DFT results

4H-carborundum, Ba_C, 4H polytype, hexagonal carbon site, q = +2, 2 unpaired spins, without phonon-carrier scattering, orientation-averaged by HSE06 (partly with r²SCAN force constants) + T-matrix and Boltzmann transport (remark: the same calculation in r2SCAN missed its lab check on dopants that give free carriers; the defect's scattering is probably a little low; leaves out scattering by the defect's spin or reorientation; from a small supercell, whose images affect the defect strongly) => lattice thermal conductivity at 300 K (1e17 defects/cm³) 467 W/(m K), lattice thermal conductivity at 300 K (1e18 defects/cm³) 441 W/(m K), lattice thermal conductivity at 300 K (1e19 defects/cm³) 334 W/(m K), lattice thermal conductivity at 300 K (1e20 defects/cm³) 134 W/(m K)